{"formula": "amorphous InGaZnO4 of low density (5.24 g/cm³)", "case": "O atom (bonded to 1 In, 1 Ga and 2 Zn; to 1 In, 1 Ga and 1 Zn without the defect; 3.10 Å from the defect) at interstitial H (charge -1; as H on metal; nearest metals Zn at 1.7 Å, Zn at 1.8 Å, Ga at 3.3 Å, In at 3.5 Å and In at 3.6 Å)", "xc": "DFT (r2SCAN)", "remark": "such values missed their lab check; a learned potential made the glass; usually not the lowest form at this charge; includes a lasting rearrangement of the glass", "oxygen-17 quadrupolar coupling C_Q [MHz]": -3.00, "quadrupole asymmetry parameter η": 0.86}